Computed values

According to r2SCAN, tetragonal barium orthogermanate (Ba₂GeO₄) (space group I4/mmm, No. 139) has a mean atomic volume of 14.9 Å3/atom.
According to MACE-MPA-0 (machine-learned potential), a substitutional Ru impurity at the Fe site in cubic ordered Hf₀.₅Zr₀.₅Fe₂ (space group F4̄3m, No. 216) (1 out of 16) has a substitution energy E_sub of -0.10 eV.
At the MS0 level, the monoclinic AlSc₂N₃ (100) surface (space group P2₁/m, No. 11) (16.0 Å thick layer) shows a workfunction of 3.45 eV.
According to r2SCAN, the hexagonal Al₃RhIr₂Hf₃ (101̄0) surface (space group P6̄2m, No. 189) (6.2 Å thick layer) has a workfunction of 3.79 eV.
According to PBEsol, a neutral Al antisite on the Au site in rhombohedral Al₆AuLa₂Ge₄ (space group R3̄m, No. 166) (52-site supercell) has an electronic density of states near the Fermi level (within about 0.4 eV) of 0.335 states/eV per atom.
According to vdW-DF2, a substitutional Se impurity at the B site in low-pressure magnesium boron nitride (x_Se = 12.5%) has a net spin magnetization integrated over the cell of 1 μB and a largest atomic spin magnetic moment of 0.226 μB.
According to HSE06, triclinic NbAgCs₂S₄ (space group P1̄, No. 2) has a computed largest energy gap near the Fermi level of 3.223 eV and a computed energy separation between the highest filled and lowest empty states of 3.223 eV.
At the r2SCAN level, the trigonal Cu₃Ni₂Pt (112̄0) surface (space group P3m1, No. 156) (7.8 Å thick layer) shows an electronic density of states near the Fermi level (within about 0.2 eV) of 0.692 states/eV per atom, a spin polarization near the Fermi level of -44.74 % and a largest atomic spin magnetic moment of 1.120 μB.